Within rev-vdW-DF2, CHNHC/Ru(10-11) (remark: this method missed its lab check) is found to have a formation energy (against CH4(g), NH3(g) and H2(g)) of 1.97 eV.